Calculated properties

| Compound | Method | Remark | Refractive index at 1550 nm |
|---|---|---|---|
| amorphous As40Se60 | r²SCAN with HSE06's shift | a learned potential made the glass | 2.830 |
| amorphous As39Se61 | r²SCAN with HSE06's shift | a learned potential made the glass | 2.895 |
| amorphous Sb13Te60S27 | r²SCAN with HSE06's shift | a learned potential made the glass | 4.271 |
| amorphous Ga₆Ge₃₇Te₅₇ (at.%) | r²SCAN with HSE06's shift | a learned potential made the glass | 4.393 |